DFT results

compound, space group, method, remark, result
ZrRuMnAl, F-43m, DFT (LDA), -, volume per atom 14.3 Å³ per atom
NaRbLa2O4, P-6m2, MACE-MPA-0 (machine-learned potential), doubtful: the cell is unstable against strain in DFT, incompressibility 62 GPa